Calculated properties

formation of MoO2(NH3)Br* and Br* from MoO2(NH3)Br2* on the Mo/N-terminated β-Mo2N(001) slab | rev-vdW-DF2 (remark: further bonds break past the saddle) | Mo-Br separation at the saddle point for the dissociating bond: 2.92 Å | modulus of the imaginary harmonic frequency of the transition structure on a rigid slab: 46 cm⁻¹ | Bader charge on the adsorbate in the transition state (net): -1.49 e | ΔZPE‡ (forward): -0.02 eV